Calculated properties

| formula | symmetry | case | method | remark | result |
|---|---|---|---|---|---|
| rhombohedral AlLaO3 | R-3c, rhombohedral | H interstitial defect, charge -1, Ci symmetry, local vibrational mode: the highest of 3 | PBEsol at r2SCAN's lattice | - | harmonic wavenumber (80-site cell, one k-point) 2016 cm-1 |
| amorphous SiO2 with 4.1 OH per nm² | - | band of the Si-O stretch of OH bonded to Si (mixed with the bend of OH bonded to Si; motion of the slab's own bonds; one mode per cell) at the reacting site after the step O-H* + (O)2MoCl3* → (O)3MoCl2* + HCl (earlier: MoCl5 binds at O-H and loses Cl as HCl, then the grafted group loses Cl as HCl to another O-H), 1.5 nm² cell | r2SCAN+rVV10 | such values missed their lab check in r2SCAN+rVV10; one small patch, and a learned potential made the glass; the product may have lower forms | harmonic wavenumber 1010 cm-1 |
| hydroxylated α-Al2O3(0001), with 15.3 bridging OH per nm² | - | band of the Al-O stretch of OH bonded to two Al (one mode per cell) at the reacting site after the step O-H* + SiMe2(NMe2)2 → O-SiMe2(NMe2)* + HNMe2, 1.4 nm² cell | rev-vdW-DF2 | such values missed their lab check in r2SCAN+rVV10; the product may have lower forms; less sure, as it couples to atoms that were held | harmonic wavenumber 644 cm-1 |
| clean Mo(110) surface | - | band of the wag of H bonded to Mo and Si (one mode per cell) at the reacting site after the step SiH4 → SiH3* + H*, cell covering 1.1 square nanometres | r2SCAN+rVV10 | such values missed their lab check in r2SCAN+rVV10; the product may have lower forms | harmonic wavenumber 331 cm-1; harmonic wavenumber with D in place of H 238 cm-1 |
| Ir(111) with 0.25 ML of O in fcc hollows, (2×2) | - | band of the Ir-C stretch of CH2 bonded to C and Ir (one mode per cell) at the reacting site after the step Ru(EtCp)2 → C14H17Ru* + H* (Ru(EtCp)2 dissociates at a C-H bond of an ethyl's CH3), cell covering 1.0 square nanometres | rev-vdW-DF2 | such values missed their lab check in r2SCAN+rVV10; the product may have lower forms | harmonic wavenumber 529 cm-1 |
| otherwise clean Si0.75Ge0.25(001)-2×1 | - | band of the Si-Cl stretch of Cl bonded to Si (one mode per cell) at the reacting site before the step Cl* + H* → HCl(g) (at neighbouring atoms of two dimers in one row (Si-Cl and Si-H)), cell covering 2.4 square nanometres | DFT (PBEsol) | - | harmonic wavenumber 495 cm-1 |
| W(110)-(2×1)-O with O in threefold hollows at half-monolayer coverage | - | band of the skeletal bend at N bonded to two C and two W (mixed with the antisymmetric W-N stretch of N bonded to two C and two W; the lower in wavenumber of 2 such; one mode per cell) at the reacting site after the step SiMe3(NMe2) → SiMe3* + NMe2*, cell covering 1.1 square nanometres | DFT (PBEsol) | such values missed their lab check in r2SCAN+rVV10; the product may have lower forms | harmonic wavenumber 447 cm-1 |
| bare GaN(10-10) | - | band of the antisymmetric Ga-N stretch of N bonded to three Ga and Hf (the 2nd highest in wavenumber of 3 such; 2 modes per cell) at the reacting site after the step Hf(NMe2)4 → Hf(NMe2)3* + NMe2*, cell covering 1.0 square nanometres | rev-vdW-DF2 | the product may have lower forms | harmonic wavenumber (intensity-weighted mean) 589 cm-1 |
| Ru(0001) surface with a (2×2) overlayer of O in hcp hollows at 0.25 ML coverage | - | band of the antisymmetric deformation of CH3 bonded to Al and Ru (the lower in wavenumber of 2 such; one mode per cell) at the reacting site after the step AlMe3 → AlMe2* + Me*, cell covering 1.0 square nanometres | r2SCAN+rVV10 | such values missed their lab check in r2SCAN+rVV10; the product may have lower forms | harmonic wavenumber 1352 cm-1; harmonic wavenumber with D in place of H 973 cm-1 |
| hafnium oxide (HfO2) | Pca21, orthorhombic | O self-interstitial neighboring Si on the Hf site, charge +2, at a 3-fold site of O, C1 symmetry, local vibrational mode: the 3rd highest of 4 | PBEsol at r2SCAN's lattice | its lab check passed, but had no case like this | harmonic wavenumber 842 cm-1 |
| 3C-SiC | F-43m, cubic | Si vacancy neighboring P on the Si site, 3C polytype, charge -1, Cs symmetry, local vibrational mode: the 2nd highest of 3, mostly of atoms other than the defect's P, in a phonon gap | PBEsol at r2SCAN's lattice | its lab check passed, but had no case like this | harmonic wavenumber 712 cm-1 |
| otherwise clean Si(111)-2×2 with adatoms | - | band of the Ge-H stretch of GeH bonded to three Si (one mode per cell) at the reacting site before the step Cl* + H* → HCl(g) (at an adatom and the nearest rest atom (Si-Cl and Ge-H)), cell covering 1.5 square nanometres | rev-vdW-DF2 | - | harmonic wavenumber 1984 cm-1 |
| hafnium zirconium oxide (HfZrO4) | Pc, monoclinic | H interstitial defect neighboring Ti on the Hf site, polar orthorhombic phase, Hf and Zr in alternate (001) planes, charge 0, C1 symmetry, local vibrational mode: the 3rd highest of 3, a bend or wag of H across its bond to O | HSE06 at r2SCAN's lattice | may lie within the host's longitudinal optical band | harmonic wavenumber 808 cm-1 |
| 2H-WSe2 | P63/mmc, hexagonal | Re on the W site neighboring P on the Se site, 2H polytype, at the measured lattice, charge 0, Cs symmetry, local vibrational mode: the highest of 3 | DFT (PBEsol) | - | harmonic wavenumber 374 cm-1 |
| wurtzite AlN | P63mc, hexagonal | Si on the Al site neighboring B on the Al site, charge -1, C1 symmetry, local vibrational mode: the highest of 4, mainly a stretch of N-Si | HSE06 at r2SCAN's lattice | - | harmonic wavenumber 980 cm-1 |
| zinc-blende GaAs | F-43m | B on Ga's site next to O on As's site, charge -1, Cs symmetry, local vibrational mode: the 3rd highest of 4 | DFT (r2SCAN) | - | harmonic wavenumber 453 cm-1; harmonic wavenumber (64-site cell, one k-point) 454 cm-1; harmonic wavenumber (¹⁰B in place of ¹¹B at the defect's B) 464 cm-1; harmonic wavenumber (¹⁸O in place of ¹⁶O at the defect's O) 442 cm-1 |
| sphalerite ZnSe | - | Se vacancy neighboring Li on the Zn site, charge -1, C3v symmetry, local vibrational mode: the only one, 2-fold degenerate | DFT (r2SCAN) | the structure may be metastable in r2SCAN | harmonic wavenumber 377 cm-1; harmonic wavenumber (64-site cell, one k-point) 387 cm-1; harmonic wavenumber (⁶Li in place of ⁷Li at the defect's Li) 405 cm-1 |
| a-InGaZnO4 surface at a coverage of 6.9 OH/nm² | - | band of the bend of OH bonded to Ga and In (the highest in wavenumber of 4 such; one mode per cell) at the reacting site before the step O-H* + WF6 → O-WF5* + HF, cell covering 1.2 square nanometres | DFT (PBEsol) | such values missed their lab check in r2SCAN+rVV10; one small patch, and a learned potential made the glass | harmonic wavenumber 1073 cm-1 |
| copper oxide (Cu2O) | Pn-3m, cubic | H interstitial defect neighboring Na on the Cu site, charge +1, C1 symmetry, local vibrational mode: the 3rd highest of 6, a bend or wag of H across its bond to O | PBEsol at r2SCAN's lattice | the structure may be metastable in r2SCAN | harmonic wavenumber 741 cm-1 |
| fully passivated Ge(100)-2×1 with one SH on each dimer atom along one side of the row and one H on each along the other | - | band of the bend of GeH bonded to three Ge (2 modes per cell) at the reacting site before the step S-H* + MoO2Cl2 → S-MoO2Cl* + HCl, cell covering 1.3 square nanometres | r2SCAN+rVV10 | - | harmonic wavenumber (intensity-weighted mean) 552 cm-1; harmonic wavenumber with D in place of H 395 cm-1 |
| wurtzite ZnO | - | Zn vacancy neighboring N on the O site, charge +1, C1 symmetry, local vibrational mode: the highest of 3, mainly a stretch of O-N | HSE06 at r2SCAN's lattice | its lab check passed, but had no case like this; the defect's name may not fit its relaxed structure | harmonic wavenumber 1605 cm-1 |
| bare anatase TiO2(101) | - | band of the Mo-O stretch of O bonded to Mo (one mode per cell) at the reacting site before the step MoO2Cl* → MoO2* + Cl* (earlier: MoO2Cl2 dissociates at its bond to Cl), 1.2 nm² cell | DFT (PBEsol) | such values missed their lab check in r2SCAN+rVV10 | harmonic wavenumber 1019 cm-1 |
| β-Si3N4(0001) with NH2 and NH coverages of 6.0 and 6.0 nm⁻² | - | band of the Si-N stretch of NH2 bonded to Si (mixed with the motion of the slab's own bonds; rock of NH2 bonded to Si; 5 modes per cell) at the reacting site after the step N-H* + HfI4 → N-HfI3* + HI, cell covering 1.5 square nanometres | rev-vdW-DF2 | such values missed their lab check in r2SCAN+rVV10; the product may have lower forms | harmonic wavenumber (intensity-weighted mean) 834 cm-1 |
| baddeleyite (ZrO2) | - | N on the O site neighboring Ga on the Zr site, charge +3, at a 3-fold site of O, C1 symmetry, local vibrational mode: the 2nd highest of 2, mainly a stretch of O-N | RPBE at r2SCAN's lattice | its lab check passed, but had no case like this | harmonic wavenumber 953 cm-1 |
| hydroxylated hexagonal La2O3(0001), with 10.0 OH per nm² | - | band of the bend of OH bonded to Hf and two La (the 4th highest in wavenumber of 4 such; one mode per cell) at the reacting site after the step O-HfCl3* + H2O → O-HfCl2(OH)* + HCl (earlier: HfCl4 binds at O-H and loses Cl as HCl), 1.2 nm² cell | rev-vdW-DF2 | such values missed their lab check in r2SCAN+rVV10; one of several forms of this termination; the product may have lower forms; less sure, as it couples to atoms that were held | harmonic wavenumber 562 cm-1 |
| zinc-blende SiGe | - | O interstitial defect neighboring Sb on the Si site, an ordered alloy, charge -1, Cs symmetry, local vibrational mode: the 2nd highest of 8 | HSE06 at r2SCAN's lattice | - | harmonic wavenumber (64-site cell, one k-point) 556 cm-1 |
| zinc-blende GaP | F-43m | Si on Ga's site next to a vacancy of Ga, charge 0, Cs symmetry, local vibrational mode: the 2nd highest of 4 | RPBE at r2SCAN's lattice | the ground state's spin is unsure | harmonic wavenumber (64-site cell, one k-point) 438 cm-1 |
| cubic Y2O3 | - | O self-interstitial neighboring Ge on the Y site, charge +2, C1 symmetry, local vibrational mode: the only one found about its light atoms, mainly a stretch of O-O | RPBE at r2SCAN's lattice | its lab check passed, but had no case like this | harmonic wavenumber 895 cm-1 |